## ScNi4Si2 [P42/mnm]
DFT (r2SCAN) results
interband contribution to ε_2 at 3 eV: 11
interband contribution to ε_2 at 5 eV: 7.4

## TaAl5 [P6322, hexagonal]
DFT (r2SCAN) results
interband contribution to ε_2 at 0.5 eV: 60
interband contribution to ε_2 at 0.75 eV: 39
interband contribution to ε_2 at 1 eV: 32
interband contribution to ε_2 at 1.25 eV: 31
interband contribution to ε_2 at 1.5 eV: 31
interband contribution to ε_2 at 2 eV: 27

## V2Ru3Ga [P4/mmm, tetragonal]
DFT (r2SCAN) results
interband contribution to ε_2 at 0.5 eV: 28
interband contribution to ε_2 at 0.75 eV: 26
interband contribution to ε_2 at 1 eV: 26
interband contribution to ε_2 at 1.25 eV: 25
interband contribution to ε_2 at 1.5 eV: 29
interband contribution to ε_2 at 2 eV: 44

## WRhIr2 [Ama2, orthorhombic]
DFT (r2SCAN) results
interband contribution to ε_2 at 3 eV: 39
interband contribution to ε_2 at 5 eV: 12

## HfTi5Zn4 [P4/mmm, tetragonal]
DFT (r2SCAN) results
interband contribution to ε_2 at 0.5 eV: 53
interband contribution to ε_2 at 0.75 eV: 45
interband contribution to ε_2 at 1 eV: 34
interband contribution to ε_2 at 1.25 eV: 31
interband contribution to ε_2 at 1.5 eV: 28
interband contribution to ε_2 at 2 eV: 21

## LaMn2Ni3 [P6/mmm, hexagonal]
DFT (r2SCAN) results
interband contribution to ε_2 at 3 eV: 16
interband contribution to ε_2 at 5 eV: 6.9

## AgIn2GaSn [P4/nmm, tetragonal]
DFT (r2SCAN) results
interband contribution to ε_2 at 3 eV: 6.6
interband contribution to ε_2 at 5 eV: 1.9

## Au5Zn4 [Immm, orthorhombic]
DFT (r2SCAN) results
interband contribution to ε_2 at 3 eV: 7.6
interband contribution to ε_2 at 5 eV: 4.5

## CaRuSi3 [I4mm, tetragonal]
DFT (r2SCAN) results
interband contribution to ε_2 at 3 eV: 10
interband contribution to ε_2 at 5 eV: 7.9

## LaCu9Ag2 [R-3m, rhombohedral]
DFT (r2SCAN) results
interband contribution to ε_2 at 3 eV: 12
interband contribution to ε_2 at 5 eV: 5.7

## NiAuSn2 [P-3m1, trigonal]
DFT (r2SCAN) results
interband contribution to ε_2 at 0.5 eV: 52
interband contribution to ε_2 at 0.75 eV: 37
interband contribution to ε_2 at 1 eV: 38
interband contribution to ε_2 at 1.25 eV: 28
interband contribution to ε_2 at 1.5 eV: 22
interband contribution to ε_2 at 2 eV: 19

## V5Cr4Ir [P4/mmm, tetragonal]
DFT (r2SCAN) results
interband contribution to ε_2 at 3 eV: 31
interband contribution to ε_2 at 5 eV: 9.7

## Ba2Au5Ga [I4mm, tetragonal]
DFT (r2SCAN) results
interband contribution to ε_2 at 3 eV: 6.9
interband contribution to ε_2 at 5 eV: 5.2

## MgGaAl3 [P21/m, monoclinic]
DFT (r2SCAN) results
interband contribution to ε_2 at 3 eV: 9.9
interband contribution to ε_2 at 5 eV: 2.0

## YCuAl2 [R-3m, rhombohedral]
DFT (r2SCAN) results
interband contribution to ε_2 at 0.5 eV: 83
interband contribution to ε_2 at 0.75 eV: 38
interband contribution to ε_2 at 1 eV: 28
interband contribution to ε_2 at 1.25 eV: 22
interband contribution to ε_2 at 1.5 eV: 23
interband contribution to ε_2 at 2 eV: 20

## Sr2Cu4AuSb3 [P-4m2, tetragonal]
DFT (r2SCAN) results
interband contribution to ε_2 at 0.5 eV: 27
interband contribution to ε_2 at 0.75 eV: 16
interband contribution to ε_2 at 1 eV: 19
interband contribution to ε_2 at 1.25 eV: 19
interband contribution to ε_2 at 1.5 eV: 15
interband contribution to ε_2 at 2 eV: 15

## Zr8Mn [I4/mmm, tetragonal]
DFT (r2SCAN) results
interband contribution to ε_2 at 3 eV: 15
interband contribution to ε_2 at 5 eV: 7.6

## Li3AgHg [C2/c]
DFT (r2SCAN) results
interband contribution to ε_2 at 3 eV: 4.4
interband contribution to ε_2 at 5 eV: 1.9

## La3Al4Si6 [P-3m1, trigonal]
DFT (r2SCAN) results
interband contribution to ε_2 at 3 eV: 17
interband contribution to ε_2 at 5 eV: 9.5

## Mg2Ag8Au [C2/m, monoclinic]
DFT (r2SCAN) results
interband contribution to ε_2 at 3 eV: 4.7
interband contribution to ε_2 at 5 eV: 3.5

## SrPd2Au4 [I4/mmm]
DFT (r2SCAN) results
interband contribution to ε_2 at 0.5 eV: 39
interband contribution to ε_2 at 0.75 eV: 46
interband contribution to ε_2 at 1 eV: 41
interband contribution to ε_2 at 1.25 eV: 33
interband contribution to ε_2 at 1.5 eV: 24
interband contribution to ε_2 at 2 eV: 18

## BaCu2Au9 [I41/amd, tetragonal]
DFT (r2SCAN) results
interband contribution to ε_2 at 0.5 eV: 128
interband contribution to ε_2 at 0.75 eV: 84
interband contribution to ε_2 at 1 eV: 41
interband contribution to ε_2 at 1.25 eV: 24
interband contribution to ε_2 at 1.5 eV: 17
interband contribution to ε_2 at 2 eV: 8.1

## YTiGe4 [Amm2]
DFT (r2SCAN) results
interband contribution to ε_2 at 0.5 eV: 60
interband contribution to ε_2 at 0.75 eV: 46
interband contribution to ε_2 at 1 eV: 38
interband contribution to ε_2 at 1.25 eV: 29
interband contribution to ε_2 at 1.5 eV: 27
interband contribution to ε_2 at 2 eV: 21

## Ca2Au6In [P-3m1, trigonal]
DFT (r2SCAN) results
interband contribution to ε_2 at 0.5 eV: 74
interband contribution to ε_2 at 0.75 eV: 64
interband contribution to ε_2 at 1 eV: 51
interband contribution to ε_2 at 1.25 eV: 35
interband contribution to ε_2 at 1.5 eV: 26
interband contribution to ε_2 at 2 eV: 14